DFT results

crystal	space group	theory	remark	result
Pb7S5Se2	R3m	PBEsol	-	hole effective mass mh* harmonically averaged over directions 0.803 m0; elastic constant C11 61.82 GPa; elastic constant C12 55.53 GPa; elastic constant C13 6.79 GPa; elastic constant C33 21.86 GPa
Rb2PbCd2Te4	C2/m	HLE17	-	hole effective mass mh* harmonically averaged over directions 0.882 m0
Cu4ZrS4	I-42m	r2SCAN	doubtful	hole effective mass mh* harmonically averaged over directions 1.558 m0
Cs2NaLiSe2	P-4m2	TASK	-	hole effective mass mh* harmonically averaged over directions 1.235 m0